crystal	space group	case	method	remark	result
4H-SiC	-	As(Si)-V(C) pair, at the h site of Si and the k site of C, spin moment 1 μB in charge state 0 and 0 μB in charge state -1	HISS	the carrier moves to other atoms on the way, and a lower barrier may exist; such barriers missed their lab check, and real ones can be far lower	hole capture barrier from Marcus theory (initial charge state -1) 1.93 eV
gas-phase reaction MoOCl4 + Si(NH2)(OSiH3)3 → MoO(NH2)Cl3 + SiCl(OSiH3)3	-	second reactant: a molecular model of an amino group on oxide; surface modeled: silicon oxynitride	ωB97M-V//ωB97X-D3(BJ)	-	Eckart tunneling correction factor for the highest transition state at 100 °C 1; Eckart tunneling correction factor for the highest transition state at 200 °C 1; Eckart tunneling correction factor for the highest transition state at 300 °C 1; Eckart tunneling correction factor for the highest transition state at 400 °C 1
monoclinic Ga2O3	-	Ag(Ga), lowest-energy configuration for each charge state	DFT (r2SCAN)	not checked against measurements	relaxation volume of the defect with charge +1, electron chemical potential at the VBM 4.9 Å³; relaxation volume in charge state +1 with the Fermi level at the conduction band minimum 12.1 Å³
a-InGaZnO4 at a low density of 5.53 g/cm³	-	Ga atom (bonded to 4 O at 1.77 to 1.93 Å), non-defective cell, melt-quench realization 4	HSE06 on r2SCAN geometries	such values missed their lab check; a learned potential made the glass	⁷¹Ga quadrupole coupling C_Q (eQV_zz/h) -27.3 MHz
isolated system of one neutral manganese atom and one neutral molybdenum atom	-	lowest-energy electronic solution found, vs. two non-interacting atoms	scalar-relativistic ωB97M-V	not checked against measurements	interaction energy at a separation of 2 Å 0.569 eV; interaction energy at a separation of 2.2 Å -0.038 eV
Mg-Ga compound Mg2Ga5	I4/mmm, #139	at the r2SCAN equilibrium geometry	r2SCAN + spin-orbit coupling + Boltzmann transport with a constant relaxation time	the same calculation in r2SCAN missed its lab check on Hall coefficients for a constant mean free path; a component's sign depends on the scattering that is assumed	low-field ordinary Hall constant at 295 K for a field applied along the a direction (positive if hole-like) 5.53 ×10⁻¹⁰ m³/C; low-field ordinary Hall coefficient R_H at 295 K for B ∥ c 1.53 ×10⁻¹⁰ m³/C; direction-averaged ordinary low-field Hall coefficient R_H at 295 K (negative for electrons) 4.20 ×10⁻¹⁰ m³/C
the reaction CH3CH2I* → CH2CH2I* + H* on Mo(110) precovered with 2.7 CH2CHCH2 per nm²	-	1.12 nm² cell	r2SCAN+rVV10//rev-vdW-DF2	the same calculation in rev-vdW-DF2 missed its lab check on clean surfaces' barriers; the barrier may be too high, as the path starts above the reactants' lowest state; the saddle is mainly another motion than the bond's breaking; further bonds break past the saddle	E_TS − E_IS, with the adsorbed reactant as initial state 0.38 eV; reverse barrier referenced to the products adsorbed separately 0.41 eV
amorphous In-Ga-Zn oxide (In:Ga:Zn = 1:3:6)	-	H atom (neighbours Zn at 1.76 Å (which has 3 O), Zn at 1.80 Å (4 O); nearest O at 2.22 and 2.30 Å) with the most spin in its sphere at interstitial H (charge 0; as H on metal; nearest metals Zn at 1.8 Å, Zn at 1.8 Å, Ga at 2.4 Å, Ga at 2.7 Å and Zn at 3.0 Å)	DFT (r2SCAN)	a learned potential made the glass; the structure isn't a minimum in HSE06; this form is never the stable one in HSE06	s-channel spin population in the atom's projector augmented-wave sphere 0.214 electrons
electron-induced heterolytic cleavage ZrBr2 → ZrBr⁺ + Br⁻ in the gas phase	-	-	ωB97M-V//ωB97X-D3(BJ)	not checked against measurements	0 K thermochemical limit for the reaction 7.87 eV
C14 Laves phase ZrRe2	-	at the r2SCAN equilibrium geometry	PBEsol + Boltzmann transport with a constant mean free path	the same calculation in r2SCAN missed its lab check	apparent carrier density 1/(e·abs(⟨R_H⟩)) at 295 K 9.17 ×10²² cm⁻³; Hall mobility per nanometre of carrier mean free path (T = 295 K) 0.592 cm²/Vs
α-In2Se3-type monolayer of Ga2S3 in its polar form	-	the polar form is taken with its fourfold metal below and sixfold above, in an applied vertical field D/ε0, positive upward, atoms held fixed	DFT (PBEsol)	not checked against measurements	α_⊥/(ε_0A) (electronic polarizability normalized by area A, slope of potential step vs. field) 7.48 Å
gas-phase dissociation GaMe3(NHMe2) → GaMe3 + HNMe2	-	-	ωB97M-V//ωB97X-D3(BJ)	not checked against measurements	bond dissociation energy (BDE) at 0 K 0.86 eV